First-principles data

La3FeNiAu2 in Cm
functional: PET-OMat-S (machine-learned potential)
remark: not the ground state
modulus of rigidity (Hill average): 17.85 GPa
VRH-averaged elastic modulus E: 48.95 GPa
highest Gamma-point phonon wavenumber of the calculated cell: 251.0 cm-1
alloy formation enthalpy from the C2/m parent compounds La₃Ni₂Au₂ and La₃Fe₂Au₂: 22.71 meV/atom
ν_VRH: 0.371
longitudinal sound speed in the polycrystalline material: 3.119 km/s

Ag₂AsPN₄ in I4̄
functional: optB88-vdW
modulus of rigidity (Hill average): 56.79 GPa
VRH-averaged elastic modulus E: 150.6 GPa
highest Gamma-point phonon wavenumber of the calculated cell: 879.2 cm-1
alloy formation enthalpy from the I4̄2d parent compounds AgPN₂ and AgAsN₂: 6.774 meV/atom
ν_VRH: 0.326
longitudinal sound speed in the polycrystalline material: 5.883 km/s

Sr₂ScPO₆ in Fm3̄m
functional: MACE-MPA-0 (machine-learned potential)
modulus of rigidity (Hill average): 106.9 GPa
VRH-averaged elastic modulus E: 261.4 GPa
ν_VRH: 0.223
longitudinal sound speed in the polycrystalline material: 7.683 km/s
transverse wave speed cT in a polycrystalline solid: 4.587 km/s
θD from the mean sound velocity: 672.6 K

Sc4SnB2Se in P-6m2
functional: MACE-MPA-0 (machine-learned potential)
modulus of rigidity (Hill average): 36.50 GPa
VRH-averaged elastic modulus E: 93.63 GPa
elastic stiffness constant C11: 104.0 GPa
elastic stiffness constant C12: 58.54 GPa
elastic stiffness constant C13: 42.02 GPa
elastic stiffness constant C33: 157.9 GPa

GaBP₂ in R3m
functional: PET-OMAD-S+D3(BJ) (machine-learned potential)
modulus of rigidity (Hill average): 65.87 GPa
VRH-averaged elastic modulus E: 165.5 GPa
elastic stiffness constant C11: 195.9 GPa
elastic stiffness constant C12: 63.61 GPa
elastic stiffness constant C13: 60.68 GPa
elastic stiffness constant C33: 265.2 GPa

Cu₂SnCl₆ in R3̄
functional: rVV10
modulus of rigidity (Hill average): 9.24 GPa
VRH-averaged elastic modulus E: 24.12 GPa
elastic stiffness constant C11: 46.00 GPa
elastic stiffness constant C12: 18.03 GPa
elastic stiffness constant C13: 8.59 GPa

SrSbBiO₆ in P312
functional: SevenNet-0 (machine-learned potential)
modulus of rigidity (Hill average): 35.02 GPa
VRH-averaged elastic modulus E: 91.45 GPa
elastic stiffness constant C11: 169.5 GPa
elastic stiffness constant C12: 84.57 GPa
elastic stiffness constant C13: 47.44 GPa
elastic stiffness constant C33: 79.73 GPa

BaSe₂Te in Cc
functional: GGA-PBEsol
modulus of rigidity (Hill average): 10.14 GPa
VRH-averaged elastic modulus E: 25.61 GPa
ν_VRH: 0.262
longitudinal sound speed in the polycrystalline material: 2.510 km/s
transverse wave speed cT in a polycrystalline solid: 1.425 km/s

Cu₂ZnGeS₃Te in Cm
functional: SevenNet-l3i5+D3(BJ) (machine-learned potential)
modulus of rigidity (Hill average): 21.25 GPa
VRH-averaged elastic modulus E: 57.88 GPa
ν_VRH: 0.362
longitudinal sound speed in the polycrystalline material: 4.410 km/s
transverse wave speed cT in a polycrystalline solid: 2.052 km/s
θD from the mean sound velocity: 253.0 K

SrPt₂GeAl in I4̄m2
functional: MACE-MPA-0 (machine-learned potential)
modulus of rigidity (Hill average): 27.81 GPa
VRH-averaged elastic modulus E: 75.30 GPa
elastic stiffness constant C11: 121.4 GPa
elastic stiffness constant C12: 54.69 GPa
elastic stiffness constant C13: 74.68 GPa
elastic stiffness constant C33: 127.8 GPa

LaY₂In in P4/mmm
functional: MACE-MPA-0 (machine-learned potential)
modulus of rigidity (Hill average): 24.02 GPa
VRH-averaged elastic modulus E: 61.47 GPa
elastic stiffness constant C11: 77.21 GPa
elastic stiffness constant C12: 19.99 GPa
elastic stiffness constant C13: 40.80 GPa
elastic stiffness constant C33: 60.96 GPa

FeAsS in P2₁/c, at a pressure of 4.5 GPa
functional: GGA-PBEsol
modulus of rigidity (Hill average): 138.1 GPa
VRH-averaged elastic modulus E: 332.0 GPa
ν_VRH: 0.203
longitudinal sound speed in the polycrystalline material: 7.453 km/s
transverse wave speed cT in a polycrystalline solid: 4.552 km/s

Hg2Cd3S4Se in R3m
functional: PET-OMat-S (machine-learned potential)
modulus of rigidity (Hill average): 16.62 GPa
VRH-averaged elastic modulus E: 44.88 GPa
elastic stiffness constant C11: 73.43 GPa
elastic stiffness constant C12: 41.49 GPa
elastic stiffness constant C13: 34.14 GPa
elastic stiffness constant C33: 81.75 GPa

YCuP in P6̄m2
functional: SevenNet-0 (machine-learned potential)
modulus of rigidity (Hill average): 29.86 GPa
VRH-averaged elastic modulus E: 79.48 GPa
elastic stiffness constant C11: 132.5 GPa
elastic stiffness constant C12: 59.93 GPa
elastic stiffness constant C13: 52.45 GPa
elastic stiffness constant C33: 113.2 GPa

ordered Ga₁.₅Al₀.₅PBi in Amm2
functional: PET-OMat-S (machine-learned potential)
modulus of rigidity (Hill average): 28.16 GPa
VRH-averaged elastic modulus E: 71.38 GPa
ν_VRH: 0.268
longitudinal sound speed in the polycrystalline material: 3.994 km/s
transverse wave speed cT in a polycrystalline solid: 2.249 km/s
θD from the mean sound velocity: 249.2 K

CaLaTi4Ir6 in I4/mmm
functional: PET-MAD-S 1.6 (machine-learned potential)
modulus of rigidity (Hill average): 59.67 GPa
VRH-averaged elastic modulus E: 158.3 GPa
highest Gamma-point phonon wavenumber of the calculated cell: 311.3 cm-1
alloy formation enthalpy from the P4/mmm parent compounds CaTi₂Ir₃ and LaTi₂Ir₃: -12.10 meV/atom
ν_VRH: 0.327
longitudinal sound speed in the polycrystalline material: 4.332 km/s

Na3Cu2AuC6 in C2/m
functional: SOGGA11
modulus of rigidity (Hill average): 14.59 GPa
VRH-averaged elastic modulus E: 38.12 GPa
highest Gamma-point phonon wavenumber of the calculated cell: 1969 cm-1
ν_VRH: 0.306
longitudinal sound speed in the polycrystalline material: 4.122 km/s
transverse wave speed cT in a polycrystalline solid: 2.179 km/s

Ti₆PdPt in Pm3̄
functional: EAM (force field)
modulus of rigidity (Hill average): 26.31 GPa
VRH-averaged elastic modulus E: 73.86 GPa
highest Gamma-point phonon wavenumber of the calculated cell: 410.4 cm-1
alloy formation enthalpy from the Pm3̄n parent compounds Ti₃Pt and Ti₃Pd: 3.447 meV/atom
ν_VRH: 0.404
longitudinal sound speed in the polycrystalline material: 4.810 km/s

ordered Zn₀.₅Cd₀.₅AlI₄ in P1
functional: SevenNet-l3i5+D3(BJ) (machine-learned potential)
modulus of rigidity (Hill average): 6.33 GPa
VRH-averaged elastic modulus E: 15.74 GPa
ν_VRH: 0.244

ordered AlP₀.₂₅As₀.₅Sb₀.₂₅ in P4̄2m
functional: GFN1-xTB (tight binding)
modulus of rigidity (Hill average): 22.72 GPa
VRH-averaged elastic modulus E: 61.56 GPa
elastic stiffness constant C11: 93.80 GPa
elastic stiffness constant C12: 57.98 GPa
elastic stiffness constant C13: 59.15 GPa
elastic stiffness constant C33: 96.04 GPa

chalcopyrite AgAlS₂ in I4̄2d
functional: r²SCAN
modulus of rigidity (Hill average): 20.51 GPa
VRH-averaged elastic modulus E: 56.11 GPa
elastic stiffness constant C11: 92.67 GPa
elastic stiffness constant C12: 61.59 GPa
elastic stiffness constant C13: 61.84 GPa
elastic stiffness constant C33: 83.80 GPa

ordered PtS₁.₇₅Te₀.₂₅ in R3m
functional: r²SCAN
modulus of rigidity (Hill average): 28.72 GPa
VRH-averaged elastic modulus E: 73.88 GPa
elastic stiffness constant C11: 96.82 GPa
elastic stiffness constant C12: 36.74 GPa
elastic stiffness constant C13: 35.33 GPa

CuSbTe in C2/c
functional: GGA-PBEsol
modulus of rigidity (Hill average): 20.80 GPa
VRH-averaged elastic modulus E: 53.54 GPa
ν_VRH: 0.287
longitudinal sound speed in the polycrystalline material: 3.051 km/s
transverse wave speed cT in a polycrystalline solid: 1.669 km/s
θD from the mean sound velocity: 194.3 K

AgTaPt₂ in Pmm2
functional: EAM (force field)
modulus of rigidity (Hill average): 29.48 GPa
VRH-averaged elastic modulus E: 81.38 GPa
ν_VRH: 0.380
longitudinal sound speed in the polycrystalline material: 2.989 km/s
transverse wave speed cT in a polycrystalline solid: 1.314 km/s
θD from the mean sound velocity: 173.4 K